DFT results

We ran HSE06 hybrid DFT on C24H20Br2O6 in P-1 and found that its theoretical band-gap energy is 2.6 eV.